r2SCAN predicts that the (110) surface of Pb3Sn2S3Se2 [I4mm] (5.9 Å film) has a VBM depth below vacuum of 4.54 eV.
r2SCAN gives the (110) surface of Ga3As2Sb [Cmc21] (8.1 Å film) a VBM depth below vacuum of 5.24 eV.
r2SCAN gives triclinic Mo$_{2}$RuTe$_{4}$(001) [P$\bar{1}$, no. 2] (14.1 Å slab) a VBM depth below vacuum of 4.94 eV.
r2SCAN predicts that trigonal Cd$_{5}$ZnSe$_{6}$(10$\bar{1}$0) [P31m, no. 157] (12.8 Å slab) has a VBM depth below vacuum of 6.00 eV.
PBEsol gives a (010)-oriented film of Rb$_{2}$AgNbS$_{4}$ (around 14 Å in thickness) a VBM depth below vacuum of 4.84 eV.
PBEsol gives orthorhombic BaYNO(100) [Pca2$_{1}$, no. 29] (10.7 Å slab) a VBM depth below vacuum of 2.67 eV.
PBEsol predicts that tetragonal Na$_{3}$CrO$_{4}$(100) [I$\bar{4}$2m, no. 121] (5.0 Å slab) has a VBM depth below vacuum of 1.89 eV.
HISS predicts that the (010) surface of Sr2ZnNBi [P21/m] (4.2 Å film) has a VBM depth below vacuum of 2.80 eV.
HISS predicts that P substituting for S in a sheet of MoSSe (1 in 12) (remark: doubtful) has a VBM depth below vacuum of 6.58 eV.
BLYP gives cubic Ba$_{2}$SrSeO$_{6}$(110) [Fm$\bar{3}$m, no. 225] (11.8 Å slab) a VBM depth below vacuum of 3.87 eV.
vdW-DF3-opt1 predicts that monoclinic AgZnInTe$_{3}$(010) [Cm, no. 8] (6.7 Å slab) has a VBM depth below vacuum of 5.30 eV.
LDA predicts that rhombohedral HgGa$_{4}$Sb$_{4}$Te(11$\bar{2}$0) [R3m, no. 160] (8.7 Å slab) has a VBM depth below vacuum of 4.83 eV.
PBEsol+D3(BJ) predicts that triclinic KHSe$_{3}$(100) [P$\bar{1}$, no. 2] (12.6 Å slab) has a VBM depth below vacuum of 4.64 eV.
r2SCAN gives orthorhombic BFO(100) (11.1 Å slab) (remark: not the ground state) a VBM depth below vacuum of 5.33 eV.
LDA gives tetragonal Mg$_{2}$Zn$_{3}$S$_{5}$(100) [I$\bar{4}$m2, no. 119] (3.9 Å slab) a VBM depth below vacuum of 6.41 eV.
PBEsol+D3(BJ) gives the (11-20) surface of KNaCu2Te2 [P-3m1] (11.0 Å film) a VBM depth below vacuum of 4.12 eV.